Simulation summary

Calculations on the band of the B-O stretch of O bonded to B and Si (mixed with the symmetric B-O stretch of OH bonded to B; one mode per cell) at the reacting site before the step B-O-H* + Hf(NMe2)4 → B-O-Hf(NMe2)3* + HNMe2 (earlier: BCl3 binds at O-H and loses Cl as HCl, then H2O replaces the grafted group's Cl with OH, releasing HCl (twice)) on α-cristobalite SiO2(101) with 4.9 single silanols per nm² (1.6 nm² cell) with r2SCAN+rVV10 (remark: such values missed their lab check in r2SCAN+rVV10) yield a harmonic wavenumber of 1428 cm-1 and a harmonic wavenumber with D in place of H of 1410 cm-1.